Calculated properties

When Cu on Al's site in YAG (Y3Al5O12) (Ia-3d) (on the 16a site with 6 O neighbours at a mean 1.92 Å) is calculated with DD-RSH-CAM, the nearest-neighbour Cu–O distance, charge state +2 is 1.88 Å, the copper displacement from the lattice site in the +2 charge state is 0.16 Å, the nearest-neighbour Cu–O distance, charge state +1 is 1.90 Å, the copper displacement from the lattice site in the +1 charge state is 0.09 Å, the nearest-neighbour Cu–O distance, charge state 0 is 1.97 Å and the copper displacement from the lattice site in the 0 charge state is 0.00 Å.